crystal & symmetry & functional & atomic volume [Å3/atom] \\
\hline
HfTi2Nb2N5 & R3m & DFT-r2SCAN & 10 \\
Tl3Mg & P63/mmc & PET-OMAD-S (machine-learned potential) & 26 \\